Formula; Space group; Case; Functional; Remark; Result
SrNiAl4; Pmma; (001) surface; r2SCAN; on (001), N next to Sr, H to Al and Sr; "dissociation barrier of adsorbed NH3 (r2SCAN) 0.80 eV; activation barrier Ea for dissociative adsorption of NH3(g) calculated with the r2SCAN functional 0.07 eV; energy of dissociatively adsorbed NH3 with adjacent fragments, using the r²SCAN functional -1.45 eV; r²SCAN transition state energy for dissociative chemisorption of NH3 0.065 eV"
La3LiTe4(100); I4/mmm; -; r2SCAN; on (100), next to La; "dissociation barrier of adsorbed NH3 (r2SCAN) 1.66 eV; activation barrier Ea for dissociative adsorption of NH3(g) calculated with the r2SCAN functional 0.80 eV; energy of dissociatively adsorbed NH3 with adjacent fragments, using the r²SCAN functional -0.61 eV; r²SCAN transition state energy for dissociative chemisorption of NH3 0.797 eV"
ordered CuGa0.5Al0.5O2(10-10); P-3m1; -; r2SCAN; on (10−10), N next to Ga, H to O; "dissociation barrier of adsorbed NH3 (r2SCAN) 1.05 eV; r²SCAN transition state energy for dissociative chemisorption of NH3 -0.002 eV"
AlFe8TaZr2(10-11); R3m; -; r2SCAN; on the Fe3Al side of (10−11), N next to Fe and Zr, H to Fe; "dissociation barrier of adsorbed NH3 (r2SCAN) 0.67 eV; r²SCAN transition state energy for dissociative chemisorption of NH3 -0.345 eV"
Pb3Th(111); Pm-3m; -; r2SCAN; on (111), N next to Th, H to Pb and Th; "dissociation barrier of adsorbed NH3 (r2SCAN) 1.28 eV; activation barrier Ea for dissociative adsorption of NH3(g) calculated with the r2SCAN functional 0.20 eV; r²SCAN transition state energy for dissociative chemisorption of NH3 0.201 eV"
ordered Hf0.5Zr0.5C(10-14); R-3m; -; r2SCAN; on (10−14), N next to Hf, H to C and Hf; "dissociation barrier of adsorbed NH3 (r2SCAN) 0.86 eV; activation barrier Ea for dissociative adsorption of NH3(g) calculated with the r2SCAN functional 0.02 eV; r²SCAN transition state energy for dissociative chemisorption of NH3 0.021 eV"
Pb3Hg(110); P4/mmm; -; r2SCAN; on (110), N next to Pb, H to Hg; "dissociation barrier of adsorbed NH3 (r2SCAN) 2.14 eV; activation barrier Ea for dissociative adsorption of NH3(g) calculated with the r2SCAN functional 1.95 eV; r²SCAN transition state energy for dissociative chemisorption of NH3 1.955 eV"
GaCo3Mn2(010); Cmmm; -; r2SCAN; on (010), nearest to Co and Mn; "dissociation barrier of adsorbed NH3 (r2SCAN) 0.93 eV; activation barrier Ea for dissociative adsorption of NH3(g) calculated with the r2SCAN functional 0.16 eV; energy of dissociatively adsorbed NH3 with adjacent fragments, using the r²SCAN functional -0.94 eV; r²SCAN transition state energy for dissociative chemisorption of NH3 0.158 eV"
ZrIn3; I4/mmm; (114) surface; r2SCAN; on (114), next to Zr; "dissociation barrier of adsorbed NH3 (r2SCAN) 1.25 eV; activation barrier Ea for dissociative adsorption of NH3(g) calculated with the r2SCAN functional 0.07 eV; r²SCAN transition state energy for dissociative chemisorption of NH3 0.065 eV"
ZrHf3O(001); Cm; -; r2SCAN; on the second side of (001), next to Hf; "dissociation barrier of adsorbed NH3 (r2SCAN) 0.62 eV; energy of dissociatively adsorbed NH3 with adjacent fragments, using the r²SCAN functional -2.90 eV; r²SCAN transition state energy for dissociative chemisorption of NH3 -0.505 eV"
Ga3MnMg2(110); Cmcm; -; r2SCAN; on (110), N next to Mg, H to Mn; "dissociation barrier of adsorbed NH3 (r2SCAN) 1.52 eV; activation barrier Ea for dissociative adsorption of NH3(g) calculated with the r2SCAN functional 0.63 eV; r²SCAN transition state energy for dissociative chemisorption of NH3 0.631 eV"
NiTiSm(001); P4/nmm; -; r2SCAN; on (001), N next to Sm, H to Ni and Sm; "dissociation barrier of adsorbed NH3 (r2SCAN) 0.47 eV; r²SCAN transition state energy for dissociative chemisorption of NH3 -0.244 eV"
In4Ba9(100); I4/m; -; r2SCAN; on the Ba side of (100), next to Ba; "dissociation barrier of adsorbed NH3 (r2SCAN) 0.79 eV; activation barrier Ea for dissociative adsorption of NH3(g) calculated with the r2SCAN functional 0.17 eV; r²SCAN transition state energy for dissociative chemisorption of NH3 0.172 eV"
FeY3Ge3(20-1); C2/m; -; r2SCAN; on (20−1), N next to Y, H to Fe and Y; "dissociation barrier of adsorbed NH3 (r2SCAN) 0.79 eV; energy of dissociatively adsorbed NH3 with adjacent fragments, using the r²SCAN functional -1.35 eV; r²SCAN transition state energy for dissociative chemisorption of NH3 -0.197 eV"
half-Heusler BiCoHf(110); -; -; r2SCAN; on (110), N next to Co and Hf, H to Co; "dissociation barrier of adsorbed NH3 (r2SCAN) 0.31 eV; r²SCAN transition state energy for dissociative chemisorption of NH3 -0.959 eV"
Sr2NiCu; P63/mmc; (0001) surface; r2SCAN; on (0001), N next to Sr, H to Ni and Sr; "dissociation barrier of adsorbed NH3 (r2SCAN) 0.92 eV; activation barrier Ea for dissociative adsorption of NH3(g) calculated with the r2SCAN functional 0.37 eV; energy of dissociatively adsorbed NH3 with adjacent fragments, using the r²SCAN functional -0.99 eV; r²SCAN transition state energy for dissociative chemisorption of NH3 0.365 eV"